DFT results

bare Cu(111), surface Cu atom (bonded to 9 Cu, and to Cl of the adsorbate; 0.1 Å above the adsorbate-free surface's top heavy atom) beside intact adsorbed HfCp2Cl2, coverage 1.14 per nm²; r2SCAN ΔSCF on r2SCAN+rVV10 geometries (remark: its lab check passed, but had no case like this); Cu 2p3/2 XPS peak position on a Fermi-referenced binding-energy scale calibrated with one measured line 932.56 eV; XPS chemical shift of Cu 2p3/2 from the substrate component -0.25 eV; Cu 2p3/2 CLS in the initial-state approximation, relative to the substrate peak -0.32 eV; final-state contribution to the Cu 2p3/2 core-level shift relative to the substrate peak 0.07 eV